GFN1-xTB (tight binding) predicts that wurtzite InN (P63mc) (-4.5% biaxial strain in the (10-10) plane, other dimensions held) has an energy relative to the unstrained cell of 43.35 meV/atom and a mean in-plane stress, positive in tension of -9.809 GPa.

LCBOP (force field) predicts that diamond (C) (-1.2% strain applied along the [111] axis) has an energy relative to the unstrained cell of 3.229 meV/atom and a uniaxial stress, positive in tension of -15.70 GPa.

rigid-ion Morse (force field) gives MgAl2SnO6 (No. 146) (+1.5% equibiaxial strain in (0001)) an energy relative to the unstrained cell of 6.063 meV/atom and a mean in-plane stress, positive in tension of 6.514 GPa.

PET-OMAD-S+D3(BJ) (machine-learned potential) gives 2H-WS2 (No. 194) (ε = +3% along [11-20], all other strain components zero) an energy relative to the unstrained cell of 11.63 meV/atom and a uniaxial stress, positive in tension of 7.336 GPa.

r²SCAN+D3(BJ)-ATM predicts that CsK4CuO2Se (No. 123) (+0.75% strain applied along the [001] axis) has an energy relative to the unstrained cell of 0.279 meV/atom and a uniaxial stress, positive in tension of 0.413 GPa.

r²SCAN+D3(BJ) predicts that HfZrS3Se (Pm) (+1% uniaxial strain along [001]) has an energy relative to the unstrained cell of 0.951 meV/atom and a uniaxial stress, positive in tension of 1.303 GPa.

DFT (PBEsol) predicts that Sn2CN4 (No. 41) (ε = +2.4% along [001], all other strain components zero) has an energy relative to the unstrained cell of 2.704 meV/atom and a uniaxial stress, positive in tension of 1.915 GPa.

PET-OMat-S+D3(BJ) (machine-learned potential) predicts that Rb4SeTe (No. 166) (-3.6% equibiaxial strain in (11-20)) has an energy relative to the unstrained cell of 8.349 meV/atom and a mean in-plane stress, positive in tension of -0.838 GPa.

DFT (PBEsol) predicts that AlVO4 (No. 216) (-1% equibiaxial strain in (001)) has an energy relative to the unstrained cell of 1.011 meV/atom and a mean in-plane stress, positive in tension of -0.708 GPa.

vdW-DF predicts that Mg2Pd3Sb (No. 164) (+2.4% equibiaxial strain in (0001)) (remark: doubtful) has an energy relative to the unstrained cell of 10.68 meV/atom.

r2SCAN meta-GGA predicts that BaAl2Se2Te2 (No. 66) (-1% strain applied along the [100] axis) has an energy relative to the unstrained cell of 0.664 meV/atom and a uniaxial stress, positive in tension of -0.640 GPa.

HSE06 hybrid DFT gives Au3In (No. 59) (+0.75% equibiaxial strain in (001)) (remark: doubtful) an energy relative to the unstrained cell of 1.026 meV/atom.

AM05 gives Zn2SSe (No. 156) (+0.75% strain applied along the [0001] axis) an energy relative to the unstrained cell of 0.381 meV/atom and a uniaxial stress, positive in tension of 0.734 GPa.

r2SCAN meta-GGA gives zinc blende ZnS (No. 216) (+3% [110]/[001] shear strain) an energy relative to the unstrained cell of 2.705 meV/atom and a shear stress of 1.519 GPa.

PET-OMAD-S+D3(BJ) (machine-learned potential) predicts that CuNbO3 (No. 12) (+2.4% equibiaxial strain in (001)) has an energy relative to the unstrained cell of 4.855 meV/atom and a mean in-plane stress, positive in tension of 2.358 GPa.

DFT (PBEsol) gives 2H-SiGe (+2.4% equibiaxial strain in (0001)) an energy relative to the unstrained cell of 14.62 meV/atom and a mean in-plane stress, positive in tension of 4.361 GPa.

MACE-MPA-0 (machine-learned potential) gives GaAl2N3 (No. 156) (ε = -3% along [0001], all other strain components zero) an energy relative to the unstrained cell of 12.96 meV/atom and a uniaxial stress, positive in tension of -12.90 GPa.

SevenNet-0 (machine-learned potential) gives B20 RuGe (P213) (-1% uniaxial strain along [110]) an energy relative to the unstrained cell of 0.147 meV/atom and a uniaxial stress, positive in tension of -0.462 GPa.

r²SCAN+D3(BJ) gives Sn3Pt2S8Se2 (No. 156) (-1% strain applied along the [11-20] axis) an energy relative to the unstrained cell of 0.936 meV/atom and a uniaxial stress, positive in tension of -1.373 GPa.

GFN1-xTB (tight binding) gives AlB4N5 (I-4m2) (+2% uniaxial strain along [110]) an energy relative to the unstrained cell of 3.940 meV/atom and a uniaxial stress, positive in tension of 9.209 GPa.

PET-OMAD-S (machine-learned potential) predicts that GaAl3N3As (No. 156) (-0.8% equibiaxial strain in (0001)) has an energy relative to the unstrained cell of 1.092 meV/atom and a mean in-plane stress, positive in tension of -1.554 GPa.

SevenNet-l3i5 (machine-learned potential) gives Pb3SeTe2 (No. 71) (under biaxial strain of +2% in the (001) plane, other dimensions fixed) an energy relative to the unstrained cell of 7.387 meV/atom and a mean in-plane stress, positive in tension of 1.682 GPa.

Stillinger-Weber (force field) gives Hg2ZnSeTe2 (Imm2) (-3.6% uniaxial strain along [100]) an energy relative to the unstrained cell of 3.424 meV/atom and a uniaxial stress, positive in tension of -1.004 GPa.

rSCAN gives K2HfH6 (No. 189) (+0.5% equibiaxial strain in (0001)) an energy relative to the unstrained cell of -0.089 meV/atom and a mean in-plane stress, positive in tension of 0.479 GPa.

PET-OMAD-S (machine-learned potential) predicts that AlBN2 (Pmn21) (+3% biaxial strain in the (100) plane) has an energy relative to the unstrained cell of 26.45 meV/atom and a mean in-plane stress, positive in tension of 16.87 GPa.

DFT-LDA gives Cu2CaGeTe4 (No. 121) (-0.8% equibiaxial strain in (100)) an energy relative to the unstrained cell of 0.335 meV/atom and a mean in-plane stress, positive in tension of -0.231 GPa.

BEEF-vdW predicts that HRhS2 (No. 31) (under biaxial strain of +2% in the (010) plane, other dimensions fixed) has an energy relative to the unstrained cell of 6.316 meV/atom and a mean in-plane stress, positive in tension of 2.939 GPa.

r2SCAN meta-GGA predicts that scheelite SrWO4 (No. 88) (-0.75% strain applied along the [110] axis) has an energy relative to the unstrained cell of 0.284 meV/atom and a uniaxial stress, positive in tension of -0.818 GPa.

PET-OMAD-S (machine-learned potential) gives Sn4S5 (No. 87) (+2.4% equibiaxial strain in (110)) an energy relative to the unstrained cell of 7.086 meV/atom and a mean in-plane stress, positive in tension of 1.960 GPa.

PET-OMAD-S (machine-learned potential) gives Cu2HgGeSe2Te2 (No. 42) (+1.6% equibiaxial strain in (010)) an energy relative to the unstrained cell of 3.873 meV/atom and a mean in-plane stress, positive in tension of 1.503 GPa.

PET-OMat-S (machine-learned potential) predicts that ilmenite-type MnNiO3 (under biaxial strain of -3% in the (0001) plane, other dimensions fixed) has an energy relative to the unstrained cell of 25.80 meV/atom and a mean in-plane stress, positive in tension of -14.86 GPa.

HSE06 hybrid DFT gives BC8 Si (+1% equibiaxial strain in (111)) an energy relative to the unstrained cell of 2.320 meV/atom and a mean in-plane stress, positive in tension of 2.098 GPa.